Computed values

Calculations on NaLiNb2O6 (R3, no. 146) (-1% uniaxial deformation along [0001]) with PBEsol yield a ΔE vs. the undeformed cell of 0.713 meV atom⁻¹ and a uniaxial stress (tension positive) of -1.770 GPa. With PBEsol, we obtain for Al2InGa3As6 (P31m, no. 157) (+1.6% biaxial (0001) strain at constant perpendicular cell length) a ΔE vs. the undeformed cell of 6.049 meV atom⁻¹ and an average of the two in-plane principal stresses (tension taken as positive) of 2.482 GPa. With Stillinger-Weber (force field), we obtain for Hg3Zn3S5Se (P3m1, no. 156) (+2% biaxial strain parallel to (0001)) a ΔE vs. the undeformed cell of 6.912 meV atom⁻¹ and an average of the two in-plane principal stresses (tension taken as positive) of 2.425 GPa. Calculations on CdCl2 (R-3m, no. 166) (+4.5% [0001]/[1-100] shear strain) with PBE+D3(BJ) yield a ΔE vs. the undeformed cell of 0.826 meV atom⁻¹ and a τ_shear of 0.223 GPa. Calculations on Ti4NbN5 (C2/m) (+1.5% biaxial strain in the (100) plane) with PET-OMAD-S (machine-learned potential) yield a ΔE vs. the undeformed cell of 5.999 meV atom⁻¹ and an average of the two in-plane principal stresses (tension taken as positive) of 6.522 GPa. With MACE-MPA-0 (machine-learned potential), we obtain for Ti5C2N3 (R-3m, no. 166) (-3% biaxial (0001) strain at constant perpendicular cell length) a ΔE vs. the undeformed cell of 41.12 meV atom⁻¹ and an average of the two in-plane principal stresses (tension taken as positive) of -24.12 GPa. With PBEsol, we obtain for Sr2TiSnO6 (Fm-3m, no. 225) (+1% biaxial strain parallel to (001)) a ΔE vs. the undeformed cell of 2.516 meV atom⁻¹ and an average of the two in-plane principal stresses (tension taken as positive) of 3.423 GPa. With SevenNet-0 (machine-learned potential), we obtain for W3Mo2Si10 (C2/m, no. 12) (+1% uniaxial deformation along [010]) a ΔE vs. the undeformed cell of 0.673 meV atom⁻¹ and a uniaxial stress (tension positive) of 1.547 GPa. Calculations on Mg3MnO4 (C2/m, no. 12) (+1.5% uniaxial deformation along [001]) with rigid-ion Morse (force field) yield a ΔE vs. the undeformed cell of 1.583 meV atom⁻¹ and a uniaxial stress (tension positive) of 3.406 GPa. With PBEsol, we obtain for GeSn5N8 (F-43m, no. 216) (+3% strain along [001], no Poisson relaxation) a ΔE vs. the undeformed cell of 9.266 meV atom⁻¹ and a uniaxial stress (tension positive) of 7.882 GPa. Calculations on B1 NaBr (+1.2% biaxial strain parallel to (001)) with r2SCAN+rVV10 yield a ΔE vs. the undeformed cell of -0.028 meV atom⁻¹ and an average of the two in-plane principal stresses (tension taken as positive) of 0.723 GPa. Calculations on Ag6ZnSi (Pmm2, no. 25) (+1.5% biaxial strain parallel to (001)) with PET-OMat-S (machine-learned potential) yield a ΔE vs. the undeformed cell of 2.331 meV atom⁻¹ and an average of the two in-plane principal stresses (tension taken as positive) of 1.383 GPa.